formula, space group, system, method, remark, result
LuLaRu6Si4, P6/mmm, -1% (0001) biaxial strain, PBEsol, -, DOS near EF (about ±0.4 eV) 0.823 states/eV per atom; mean in-plane normal stress in the tension-positive convention -3.203 GPa
HfZrNb2O8, P-4m2, +3% (001) biaxial strain, r2SCAN, doubtful, DOS near EF (about ±0.4 eV) 0.493 states/eV per atom
ZnCdSi2O6, Cm, +1.5% (010) biaxial strain, PBEsol, -, ΔE vs. the undeformed cell 4.879 meV atom⁻¹; mean in-plane normal stress in the tension-positive convention 5.575 GPa
MgZnSi2O6, R3, -, LDA, doubtful, hole effective mass (harmonic mean over directions) 2.207 m_e
Hf2N2S, P6_3/mmc, -, PBE+SOC, -, average electron effective mass 0.45 m_e
PTaO4, Cmcm, -, PBE, -, mean atomic volume 11.3 Å3/atom
Mg2ZnO3, P-6m2, -0.5% (0001) biaxial strain, r2SCAN, -, hole effective mass (harmonic mean over directions) 1.856 m_e; ΔE vs. the undeformed cell 0.473 meV atom⁻¹; mean in-plane normal stress in the tension-positive convention -1.321 GPa
Mg3ZnS4, Pm-3m, -0.75% (001) biaxial strain, PBEsol, without LO-TO splitting, highest Γ-point phonon frequency 330 cm^-1
Ga2Al2P3As, Pm, +1.2% biaxial strain in the (100) plane, LDA, -, average electron effective mass 0.11 m_e
TaNb4N5, R-3m, -, PET-OMAD-S (machine-learned potential), without LO-TO splitting, highest Γ-point phonon frequency 606 cm^-1
CuGe2Zn3O6, P4mm, at the lattice parameters of CuGe2Sn3O6, rev-vdW-DF2, doubtful, DOS near EF (about ±0.4 eV) 0.150 states/eV per atom; spin polarisation of the electronic states near the Fermi level -2.51 %
ZrSe2, P-3m1, on the lattice of PtSe2, LDA, without LO-TO splitting, highest Γ-point phonon frequency 267 cm^-1